DFT results

Crystal & Symmetry & Method & Result & experiment \\
\hline
K2CuSb & Cmcm & HSE & calculated minimum direct band gap 1.98 eV & - \\
cubic LiPF₆ & Fm3̄m & r²SCAN0 & calculated minimum direct band gap 12.00 eV; ρ 2.70 g/cm3; energy above the convex hull of competing phases 9 meV per atom & LiPF6 (R-3): density = 2.84 g/cm³ \\